r2SCAN gives hexagonal Pt2Zn3Zr [P6/mmm, hexagonal] a unscreened plasma energy of free electrons of 4.96 eV, a least unscreened plasma energy over polarisations of 3.43 eV, a lowest plasmon of 8.00 eV, a plasmonic quality −ε1/ε2 at 633 nm of 0.23, a sunlight absorbed by an opaque piece of 40 % and a daylight through a 10 nm film of 28 %.

r2SCAN gives BaGeSi [Pmmm] a unscreened plasma energy of free electrons of 3.47 eV, a least unscreened plasma energy over polarisations of 2.55 eV, a lowest plasmon of 11.57 eV, a sunlight absorbed by an opaque piece of 58 %, a daylight through a 10 nm film of 37 % and a width of hyperbolic range of 0.00 eV.

r2SCAN gives monoclinic Al3Mg7 [C2/m, monoclinic] a unscreened plasma energy of free electrons of 7.03 eV, a least unscreened plasma energy over polarisations of 6.51 eV, a lowest plasmon of 12.38 eV, a plasmonic quality −ε1/ε2 at 633 nm of 1.7, a sunlight absorbed by an opaque piece of 14 % and a daylight through a 10 nm film of 15 %.

r2SCAN gives trigonal CNTa6 [P-31c, trigonal] a unscreened plasma energy of free electrons of 2.64 eV, a least unscreened plasma energy over polarisations of 2.53 eV, a lowest plasmon of 22.56 eV, a sunlight absorbed by an opaque piece of 43 %, a daylight through a 10 nm film of 18 % and a width of hyperbolic range of 0.00 eV.